Calculated properties

[DFT-HSE06] Zn5S4Te [I-4m2, #119], (100) face, 5.9 Å thick film: ionization energy = 5.56 eV
[DFT-PBE] inverse spinel Cd2SnO4 [Imma, #74], P-on-O substitution (next to 3 Cd and 1 Sn), 1-in-16 replacement: calculated energy separation between the highest filled and lowest empty states = 0.000 eV
[DFT (LDA)] Rb3TaO8 [I-42m, #121]: formation energy per atom = -1.71 eV atom⁻¹
[DFT-PBEsol] ZrSiC2 [P3m1, #156], Hf-on-Zr substitution (site 1 of 2), 1-in-8 replacement: substitution energy E_sub = -0.21 eV